Simulation summary

Calculations on Au4 Ca1 Sc1 [P4/mmm] with PBEsol (remark: without LO-TO splitting) yield a highest phonon wavenumber at q = 0 (without LO–TO splitting) of 232 cm^-1.